formula  space group  method  volume per atom [Å³/atom]
SnGe5S3Te3  No. 8  PET-OMat-S (machine-learned potential)  26